| compound | space group | functional | ΔHf [eV per atom] | experimental value |
|---|---|---|---|---|
| gamma-silver tungstate | Fd-3m | BEEF-vdW | -1.30 | Ag2WO4 (phase not stated): formation enthalpy -965.71 kJ/mol |